{"compound": "HfNb2Te6", "space_group": "P-31m, #162", "method": "SCAN+rVV10", "energy of formation [eV per atom]": -0.55}
{"compound": "MoCo2B2", "space_group": "I4/mmm", "method": "HSE06 hybrid DFT", "remark": "doubtful: it includes the strain energy of another functional's geometry", "energy of formation [eV per atom]": -0.05}